First-principles data

According to PBEsol, Co (P63/mmc) (in shear on (0001) along [1-100], other stresses relaxed) has a shortest Co-Co distance (among the unstrained crystal's neighbours, at the highest stress) of 2.37 Å and a longest Co-Co distance (among the unstrained crystal's neighbours, at the highest stress) of 2.62 Å.

At the PBEsol ΔSCF on HSE06 geometries level, an O atom (bonded to 1 H at 0.96 Å and 1 Si at 1.64 Å with an angle of 114°; bonded to the added H; 1.7 Å into the amorphous SiO2 from the interface) at interstitial H (charge 0; spin moment 1 μB; 1.8 Å into the amorphous SiO2 from the interface) in a stack of SiO$_{2}$ on a 4H-SiC(1-100) substrate (remark: atoms' shifts narrowly missed their lab check; one small model of the interface; its carriers may lie in a trap of the stack's own; the H stays a proton, with its electrons on the stack's own atoms) shows an initial-state part of the O 1s shift (relative to the mean line inside the amorphous SiO2 without the defect) of 0.03 eV and a final-state (screening) part of the O 1s shift (relative to the mean line inside the amorphous SiO2 without the defect) of -0.53 eV.

At the LAK ΔSCF on r2SCAN geometries level, an O atom (neighbours Zn at 1.84 Å (which has 4 O), Ga at 1.96 Å (4 O), In at 2.11 Å (5 O), Zn at 2.16 Å (5 O); 2.35 Å from the defect) at interstitial H (charge -1; as H on metal; nearest metals Ga at 1.8 Å, In at 2.1 Å, Ga at 2.5 Å, Zn at 2.6 Å and Ga at 2.6 Å) in amorphous In-Ga-Zn oxide (In:Ga:Zn = 1:3:2) (remark: not checked against measurements; a learned potential made the glass; usually not the lowest form at this charge; without the cell's charged background, about 0.2 eV higher per unit of positive charge) shows a core-level O 1s binding-energy shift (relative to its element's mean in the defect-free film) of -0.75 eV.

At the HSE06//r2SCAN+rVV10 level, Si(111)–OH (one OH per topmost Si) after F substitution at 7.8 sites per nm² (1.15 nm² slab cell) (remark: r2SCAN+rVV10 missed its lab check on level shifts) shows a highest occupied level of the slab's upper half (relative to vacuum) of -7.07 eV and a lowest unoccupied level of the slab's upper half (relative to vacuum) of -5.47 eV.